DFT results

When Co5Al4Sn (P4/mmm) is calculated with PET-OMat-S (machine-learned potential) (remark: without LO-TO splitting), the highest-frequency Γ mode without LO–TO splitting is 389 cm^-1.

When FePtSb6 (C2/m) is calculated with PET-OMat-S (machine-learned potential) (remark: without LO-TO splitting), the highest-frequency Γ mode without LO–TO splitting is 275 cm^-1.

When C2H2N6O4 (P21/c) (at 1.5 GPa) is calculated with SevenNet-0+D3(BJ) (machine-learned potential) (remark: without LO-TO splitting), the highest-frequency Γ mode without LO–TO splitting is 3038 cm^-1.

We ran MACE-MPA-0 (machine-learned potential) on MnNiSe2O8 (P-3m1) (remark: not the ground state; without LO-TO splitting) and found that its highest-frequency Γ mode without LO–TO splitting is 915 cm^-1.